Calculated properties

According to HSE06, VNb4Ge (space group Amm2) has an enthalpy of formation of -0.22 eV/atom.
According to PBEsol, stannite HgCu2GeS4 (space group I-42m) (-1% biaxial strain in the (110) plane) (remark: doubtful: the gap is so narrow that the bands may be crossed or inverted) has a calculated band gap of 0.02 eV. When unstrained HgCu2GeS4 (high-temperature orthorhombic, Pmn21) is measured, the band gap is 1.6 eV.
At the PBEsol level, VZr3C2N2 (space group P-6m2) shows a calculated band gap of 0.00 eV.
At the PBEsol level, WGe (space group P213) (-1.5% uniaxial strain along [111]) shows a cell volume per atom of 15.1 Å3/atom.
At the BEEF-vdW level, ScBi2O4F (space group C2/m) shows a cell volume per atom of 14.3 Å3/atom.
At the PET-OMAD-S (machine-learned potential) level, AlHfS (space group P4/nmm) shows a lowest ω_opt(Γ) (< 0 if imaginary) of 87.26 cm-1.
According to PBEsol, InMn (space group P6/mmm) (+2% uniaxial strain along [11-20], other dimensions held) has a total magnetic moment per atom of 1.40 Bohr magnetons per atom.
According to WC, Ba2TeCl2 (space group P-3m1) (remark: without LO-TO splitting) has a highest-frequency Γ mode without LO–TO splitting of 162 cm-1.
At the PBEsol level, K2TiTeO6 (space group Fm-3m) shows a longitudinal sound speed in the polycrystalline material of 8.146 km s⁻¹, an isotropic aggregate VS of 4.915 km s⁻¹ and a Debye temperature from elastic wave velocities of 707.6 K.
According to PBEsol, CuCdSr4P2As2 (space group Pm) has a density of states N(E) averaged over approximately EF ± 0.2 eV of 0.410 states/eV per atom.
At the mBEEF level, InGaB2As4 (space group Amm2) shows an enthalpy of formation of 0.03 eV/atom.
According to MACE-MPA-0 (machine-learned potential), AlAuNb (space group P63/mmc) has a lowest ω_opt(Γ) (< 0 if imaginary) of 82.21 cm-1.
According to optPBE-vdW, AlCo2Si2 (space group P-3m1) (remark: without LO-TO splitting) has a highest-frequency Γ mode without LO–TO splitting of 414 cm-1.
At the SCAN level, AlZnZr2 (space group Pmmm) shows an enthalpy of formation of -0.41 eV/atom.
According to r²SCAN, RbKH2I4 (space group I222) has a cell volume per atom of 36.7 Å3/atom.
According to HSE06, MnNaSb (space group P4/nmm) (-1% uniaxial strain along [100]) has a calculated band gap of 1.67 eV.